{"formula": "Sr2HfFeO6", "sg": "Fm-3m", "case": "-0.8% biaxial strain in the (001) plane", "xc": "r²SCAN", "remark": "doubtful", "total magnetic moment per atom [μB/atom]": 0.20}
{"formula": "lanthanum vanadite", "sg": "Pm-3m", "xc": "GGA-PBEsol", "total magnetic moment per atom [μB/atom]": 0.12}
{"formula": "Mn2PI", "sg": "P3m1", "xc": "HSE03", "total magnetic moment per atom [μB/atom]": 0.00}
{"formula": "Sn2FeNbO6", "sg": "P4/mmm", "xc": "r²SCAN", "total magnetic moment per atom [μB/atom]": 0.47}
{"formula": "cobalt(II) oxide", "sg": "P42/mmc", "case": "on the lattice of PdO", "xc": "revPBE", "total magnetic moment per atom [μB/atom]": 1.17}
{"formula": "Co5Pd", "sg": "R32", "case": "-3% uniaxial strain along [1-100]", "xc": "BLYP", "total magnetic moment per atom [μB/atom]": 1.43}
{"formula": "Co2NiCu", "sg": "Cm", "xc": "BLYP", "total magnetic moment per atom [μB/atom]": 0.92}
{"formula": "iron telluride", "case": "ultrathin sheet, on the lattice of FeSe", "xc": "WC", "total magnetic moment per atom [μB/atom]": 0.97}
{"formula": "chromium tribromide", "case": "ultrathin sheet, +1% biaxial strain in its plane", "xc": "GGA-PBEsol", "total magnetic moment per atom [μB/atom]": 0.75}
{"formula": "chromium germanium telluride", "case": "ultrathin sheet, +1.2% biaxial strain in its plane", "xc": "LDA", "total magnetic moment per atom [μB/atom]": 0.60}
{"formula": "orthorhombic Ca3Mn2O7", "sg": "Cmc21", "xc": "LDA", "total magnetic moment per atom [μB/atom]": 0.50}
{"formula": "K2MnP2O7", "sg": "P-421m", "xc": "r²SCAN", "total magnetic moment per atom [μB/atom]": 0.00}